tetragonal perovskite PbVO3, +0.75% biaxial strain in the (001) plane by DFT (r2SCAN) -> lattice strain perpendicular to the (001) planes -1.478 %
orthorhombic ZrVSiGe (space group #25), +1.2% biaxial strain in the (001) plane by DFT (PBEsol) -> lattice strain perpendicular to the (001) planes -1.707 %
tetragonal RuNiGaAl (space group #99), -1% biaxial strain in the (001) plane by DFT (PBEsol) -> lattice strain perpendicular to the (001) planes 0.920 %
tetragonal SiGe3 (space group #115), +2.4% biaxial strain in the (001) plane by DFT (PBEsol) -> lattice strain perpendicular to the (001) planes -1.946 %
tetragonal NiCuAl2 (space group #123), +1.5% biaxial strain in the (001) plane by DFT (PBE) -> lattice strain perpendicular to the (001) planes -1.962 %
tetragonal HoCoCd2Ga3 (space group #115), +3% biaxial strain in the (001) plane by DFT (PBE) -> lattice strain perpendicular to the (001) planes -2.899 %
kesterite-type copper zinc tin sulphide, +1.6% biaxial strain in the (001) plane by DFT (PBEsol) -> lattice strain perpendicular to the (001) planes -2.057 %
tetragonal manganese(IV) oxide (MnO2) (space group #102), +2% biaxial strain in the (001) plane by DFT (PBE) -> lattice strain perpendicular to the (001) planes -1.423 %
rutile tin(IV) oxide (space group #136), -1.6% biaxial strain in the (001) plane by DFT (r2SCAN) -> lattice strain perpendicular to the (001) planes 1.186 %
chalcopyrite CdGeAs2 (space group I-42d), +0.75% biaxial strain in the (001) plane by DFT (r2SCAN) -> lattice strain perpendicular to the (001) planes -0.896 %
tetragonal CsAgF3 (space group #140), +2.4% biaxial strain in the (001) plane by DFT (r2SCAN) -> lattice strain perpendicular to the (001) planes -1.704 %
tetragonal CaNi2O4 (space group #88), +3.6% biaxial strain in the (001) plane by DFT (PBEsol) -> lattice strain perpendicular to the (001) planes -1.990 %
tetragonal MnFeCo2Pt2Ni2 (space group #123), +1.2% biaxial strain in the (001) plane by DFT (PBE) -> lattice strain perpendicular to the (001) planes -1.597 %
tetragonal hafnium silicon selenide (HfSiSe) (space group #129), +1% biaxial strain in the (001) plane by DFT (PBEsol) -> lattice strain perpendicular to the (001) planes -0.823 %
tetragonal NbBi (space group #109), +0.8% biaxial strain in the (001) plane by DFT (PBE) -> lattice strain perpendicular to the (001) planes -0.858 %
tetragonal RuAl2 (space group #139), -1% biaxial strain in the (001) plane by DFT (PBEsol) -> lattice strain perpendicular to the (001) planes 0.856 %